Q: What does GW (G0W0@r²SCAN) give for orthorhombic ordered Mg0.2Cd0.4Hg0.4Te (Imm2) (+4.5% biaxial strain in (001), no Poisson relaxation)?
A: The computed minimum vertical band gap is 0.644 eV.

Q: What does HSE06 hybrid DFT give for triclinic GaIn2BNP3 (P1) (under biaxial strain of +1% in the (010) plane)?
A: The computed minimum vertical band gap is 0.780 eV, the energy relative to the unstrained structure is 2.145 meV atom⁻¹ and the average in-plane stress (tensile positive) is 2.019 GPa.

Q: What does HSE06 hybrid DFT give for orthorhombic lead cadmium selenide PbCdSe2 (Pmmn) (with the lattice vectors of PbZnSe2)?
A: The computed minimum vertical band gap is 1.149 eV.

Q: What does r2SCAN meta-GGA give for tetragonal Y2SeO6 (I-42m)?
A: The computed minimum vertical band gap is 4.508 eV.